DFT results

Calculations on La2Rh7 (space group R-3m) (r2SCAN structure) with r²SCAN with spin–orbit coupling yield a (ρ₀λ)_a, constant mean free path of 12.0 ×10⁻¹⁶ Ω m², a ρλ along the c axis at constant λ of 25.9 ×10⁻¹⁶ Ω m² and a ρλ (constant λ, from direction-averaged σ) of 14.6 ×10⁻¹⁶ Ω m².
With PBEsol + Boltzmann transport with a constant mean free path, we obtain for Li2PtIn (space group F-43m, #216) (DFT-r2SCAN optimised crystal structure) (remark: the same calculation in r2SCAN missed its lab check; the mean Hall coefficient's sign depends on the scattering that is assumed) a weak-field ordinary Hall coefficient at 295 K of -0.207 ×10⁻¹⁰ m³/C.
With rev-vdW-DF2, we obtain for SiH3SiHSiH3 on Si-terminated C54 TiSi2(111) with 8.8 preadsorbed Br atoms per nm² (simulation cell of 1.36 nm² in the surface plane) (remark: this method missed its lab check on clean surfaces; the surface itself rearranges; the layer rearranges into a higher form than its reference, and a lower one may exist; the layer has a lower arrangement that the search missed; the search may have missed a lower arrangement of the layer; may include a further rebuilding of the surface; the layer is metastable) a formation energy ΔEf with respect to gaseous SiH4 and H2 of -0.07 eV and a change in adsorption energy relative to the clean surface (positive = weaker binding) of 0.67 eV.
With ωB97M-V/SMD//B3LYP-D4, we obtain for the intermediate in the aqueous oxidation of the Ge-Ge bond of GeH(GeH3)F-GeH3 (a cluster model of germanium) by H2O2 (3 further explicit waters, etchant at 1 mol/L, multistep oxidation; at this point: adduct) a Ge-Ge Wiberg bond order (bond to the leaving group) of 0.95, a charge of the central Ge in Knizia's intrinsic atomic orbital scheme of 0.58 e, an IAO charge on the leaving Ge of 0.24 e and a Wiberg bond index (WBI) for the new Ge-O bond of 0.44.
With LAK + Boltzmann transport with a constant mean free path, we obtain for monoclinic TaNi3 (r2SCAN-relaxed structure, a < b < c) (remark: the same calculation in r2SCAN missed its lab check; the mean Hall coefficient's sign depends on the scattering that is assumed; so anisotropic that a polycrystal's value can lie far from the mean) a 295 K ordinary Hall coeff. (low field, avg. over directions, − for electrons, + for holes) of -1.17 ×10⁻¹⁰ m³/C.
With harmonic transition-state theory on RPBE//rev-vdW-DF2, we obtain for the reaction iPr-dad* → CH3CH(CH3)NCHCHNC(CH3)CH3* + H* on Ni/Si-terminated NiSi(111) (iPr-dad: 1,4-diisopropyl-1,4-diazabutadiene) a log₁₀ of the surface reaction probability per collision from the gas phase at 300 °C of -6.8.
Calculations on a pair made of a phosphorus-on-silicon substitution and oxygen in an interstitial position (P_Si–O_i) in beta-Si3N4 (charge -1, Cs symmetry, atom: the defect's O, with 1 P, 9 N and 2 Si as neighbours) with r2SCAN meta-GGA yield a maximum eigenvalue of the atom's 3×3 on-site Hessian block (all other atoms frozen) of 56.1 eV/Å², an intermediate principal value of the onsite force-constant tensor Φii (all other atoms clamped) of 10.5 eV/Å² and a self-force constant along the softest principal axis with the rest of the lattice frozen of 5.29 eV/Å².
With DFT (PBEsol), we obtain for Nb5Sb4 (space group I4/m, #87) (DFT-r2SCAN optimised crystal structure) an average carrier speed at the Fermi level of 3.60 ×10⁵ m/s.